scalar-relativistic r²SCAN run on an isolated pair of neutral Mg and Sb atoms, lowest electronic state found finished: energy of the highest occupied orbital at an internuclear distance of 0.6 Å = -2.75 eV, energy of the highest occupied orbital at an internuclear distance of 0.7 Å = -4.84 eV, energy of the highest occupied orbital at an internuclear distance of 0.8 Å = -6.28 eV, energy of the highest occupied orbital at an internuclear distance of 0.9 Å = -6.24 eV, energy of the highest occupied orbital at an internuclear distance of 1 Å = -6.29 eV, energy of the highest occupied orbital at an internuclear distance of 1.1 Å = -6.04 eV
scalar-relativistic r²SCAN run on isolated neutral Ti–Cd atom pair, most stable electronic state found finished: energy of the highest occupied orbital at an internuclear distance of 0.3 Å = -3.72 eV, energy of the highest occupied orbital at an internuclear distance of 0.35 Å = -3.38 eV, energy of the highest occupied orbital at an internuclear distance of 0.4 Å = -3.80 eV, energy of the highest occupied orbital at an internuclear distance of 0.45 Å = -3.65 eV, energy of the highest occupied orbital at an internuclear distance of 0.5 Å = -3.47 eV, energy of the highest occupied orbital at an internuclear distance of 0.6 Å = -4.03 eV
scalar-relativistic r²SCAN run on isolated neutral N–Pd atom pair, most stable electronic state found finished: energy of the highest occupied orbital at an internuclear distance of 1 Å = -4.36 eV, energy of the highest occupied orbital at an internuclear distance of 1.1 Å = -4.59 eV, energy of the highest occupied orbital at an internuclear distance of 1.2 Å = -4.81 eV, energy of the highest occupied orbital at an internuclear distance of 1.3 Å = -5.06 eV, energy of the highest occupied orbital at an internuclear distance of 1.4 Å = -5.30 eV, energy of the highest occupied orbital at an internuclear distance of 1.5 Å = -5.49 eV
scalar-relativistic r²SCAN run on an isolated pair of neutral Sc and Zr atoms, lowest electronic state found finished: energy of the highest occupied orbital at an internuclear distance of 0.25 Å = -3.95 eV, energy of the highest occupied orbital at an internuclear distance of 0.3 Å = -5.21 eV, energy of the highest occupied orbital at an internuclear distance of 0.35 Å = -4.54 eV, energy of the highest occupied orbital at an internuclear distance of 0.4 Å = -4.47 eV, energy of the highest occupied orbital at an internuclear distance of 0.45 Å = -4.21 eV, energy of the highest occupied orbital at an internuclear distance of 0.5 Å = -3.94 eV
scalar-relativistic r²SCAN run on isolated neutral Os–Au atom pair, most stable electronic state found finished: energy of the highest occupied orbital at an internuclear distance of 1.6 Å = -4.23 eV, energy of the highest occupied orbital at an internuclear distance of 1.8 Å = -4.28 eV, energy of the highest occupied orbital at an internuclear distance of 2 Å = -4.54 eV, energy of the highest occupied orbital at an internuclear distance of 2.2 Å = -4.91 eV, energy of the highest occupied orbital at an internuclear distance of 2.4 Å = -5.15 eV
scalar-relativistic r²SCAN run on isolated neutral He–Cu atom pair, most stable electronic state found finished: energy of the highest occupied orbital at an internuclear distance of 1.2 Å = -4.12 eV, energy of the highest occupied orbital at an internuclear distance of 1.3 Å = -4.21 eV, energy of the highest occupied orbital at an internuclear distance of 1.4 Å = -4.30 eV, energy of the highest occupied orbital at an internuclear distance of 1.5 Å = -4.40 eV, energy of the highest occupied orbital at an internuclear distance of 1.6 Å = -4.49 eV, energy of the highest occupied orbital at an internuclear distance of 1.8 Å = -4.67 eV
scalar-relativistic r²SCAN run on an isolated pair of neutral H and Y atoms, lowest electronic state found finished: energy of the highest occupied orbital at an internuclear distance of 0.6 Å = -3.97 eV, energy of the highest occupied orbital at an internuclear distance of 0.7 Å = -4.06 eV, energy of the highest occupied orbital at an internuclear distance of 0.8 Å = -4.07 eV, energy of the highest occupied orbital at an internuclear distance of 0.9 Å = -4.01 eV, energy of the highest occupied orbital at an internuclear distance of 1 Å = -3.92 eV, energy of the highest occupied orbital at an internuclear distance of 1.1 Å = -3.84 eV
scalar-relativistic r²SCAN run on isolated neutral P–I atom pair, most stable electronic state found finished: energy of the highest occupied orbital at an internuclear distance of 2 Å = -5.15 eV, energy of the highest occupied orbital at an internuclear distance of 2.2 Å = -5.56 eV
scalar-relativistic r²SCAN run on isolated neutral As–Pt atom pair, most stable electronic state found finished: energy of the highest occupied orbital at an internuclear distance of 0.35 Å = -3.57 eV, energy of the highest occupied orbital at an internuclear distance of 0.4 Å = -4.10 eV, energy of the highest occupied orbital at an internuclear distance of 0.45 Å = -4.55 eV, energy of the highest occupied orbital at an internuclear distance of 0.5 Å = -4.34 eV, energy of the highest occupied orbital at an internuclear distance of 0.6 Å = -4.29 eV, energy of the highest occupied orbital at an internuclear distance of 0.7 Å = -4.54 eV
scalar-relativistic r²SCAN run on an isolated pair of neutral Ag and Hf atoms, lowest electronic state found finished: energy of the highest occupied orbital at an internuclear distance of 0.9 Å = -4.05 eV, energy of the highest occupied orbital at an internuclear distance of 1 Å = -4.12 eV, energy of the highest occupied orbital at an internuclear distance of 1.1 Å = -4.23 eV, energy of the highest occupied orbital at an internuclear distance of 1.2 Å = -4.11 eV, energy of the highest occupied orbital at an internuclear distance of 1.3 Å = -4.16 eV, energy of the highest occupied orbital at an internuclear distance of 1.4 Å = -3.93 eV
scalar-relativistic r²SCAN run on an isolated pair of neutral B and Ge atoms, lowest electronic state found finished: energy of the highest occupied orbital at an internuclear distance of 0.35 Å = -2.88 eV, energy of the highest occupied orbital at an internuclear distance of 0.4 Å = -3.90 eV, energy of the highest occupied orbital at an internuclear distance of 0.45 Å = -6.34 eV, energy of the highest occupied orbital at an internuclear distance of 0.5 Å = -7.67 eV, energy of the highest occupied orbital at an internuclear distance of 0.6 Å = -7.72 eV, energy of the highest occupied orbital at an internuclear distance of 0.7 Å = -7.65 eV
scalar-relativistic r²SCAN run on isolated neutral Cu–Kr atom pair, most stable electronic state found finished: energy of the highest occupied orbital at an internuclear distance of 2 Å = -3.94 eV, energy of the highest occupied orbital at an internuclear distance of 2.2 Å = -4.14 eV, energy of the highest occupied orbital at an internuclear distance of 2.4 Å = -4.36 eV, energy of the highest occupied orbital at an internuclear distance of 2.6 Å = -4.57 eV
scalar-relativistic r²SCAN run on isolated neutral O–Ca atom pair, most stable electronic state found finished: energy of the highest occupied orbital at an internuclear distance of 0.1 Å = -2.03 eV, energy of the highest occupied orbital at an internuclear distance of 0.125 Å = -4.01 eV, energy of the highest occupied orbital at an internuclear distance of 0.15 Å = -4.17 eV, energy of the highest occupied orbital at an internuclear distance of 0.2 Å = -4.40 eV, energy of the highest occupied orbital at an internuclear distance of 0.25 Å = -4.48 eV, energy of the highest occupied orbital at an internuclear distance of 0.3 Å = -4.49 eV
scalar-relativistic r²SCAN run on an isolated pair of neutral Fe and Sb atoms, lowest electronic state found finished: energy of the highest occupied orbital at an internuclear distance of 0.7 Å = -5.18 eV, energy of the highest occupied orbital at an internuclear distance of 0.8 Å = -5.20 eV, energy of the highest occupied orbital at an internuclear distance of 0.9 Å = -5.26 eV, energy of the highest occupied orbital at an internuclear distance of 1 Å = -5.18 eV, energy of the highest occupied orbital at an internuclear distance of 1.1 Å = -5.32 eV, energy of the highest occupied orbital at an internuclear distance of 1.2 Å = -4.22 eV
scalar-relativistic r²SCAN run on isolated neutral Li–Kr atom pair, most stable electronic state found finished: energy of the highest occupied orbital at an internuclear distance of 0.8 Å = -3.04 eV, energy of the highest occupied orbital at an internuclear distance of 0.9 Å = -3.26 eV, energy of the highest occupied orbital at an internuclear distance of 1 Å = -3.24 eV, energy of the highest occupied orbital at an internuclear distance of 1.1 Å = -3.10 eV, energy of the highest occupied orbital at an internuclear distance of 1.2 Å = -2.97 eV, energy of the highest occupied orbital at an internuclear distance of 1.3 Å = -2.87 eV
scalar-relativistic r²SCAN run on an isolated pair of neutral Ar and Lu atoms, lowest electronic state found finished: energy of the highest occupied orbital at an internuclear distance of 2.2 Å = -2.34 eV, energy of the highest occupied orbital at an internuclear distance of 2.4 Å = -2.37 eV, energy of the highest occupied orbital at an internuclear distance of 2.6 Å = -2.37 eV, energy of the highest occupied orbital at an internuclear distance of 2.8 Å = -2.44 eV, energy of the highest occupied orbital at an internuclear distance of 3 Å = -2.49 eV, energy of the highest occupied orbital at an internuclear distance of 3.25 Å = -2.53 eV